Computed values

| Formula | Symmetry | Functional | Electron effective mass mn* (density of states) [m_e] | Conduction-band effective DOS at 300 K [cm^-3] | Energy separation to the next conduction band [eV] | Effective mass of holes [m_e] | Hole DOS mass mdh [m_e] | Hole effective density of states (Nv) at 300 K [cm^-3] |
|---|---|---|---|---|---|---|---|---|
| TlAlGeO4 | P31c, #159 | DFT (r2SCAN) | 1.7 | 5.4e+19 | 1.02 | 2.5 | 4.6 | 2.5e+20 |
| C2H4N4S | P2_1/c, #14 | r2SCAN+rVV10 | 6.0 | 3.7e+20 | 0.00 | 5.3 | 6.2 | 3.9e+20 |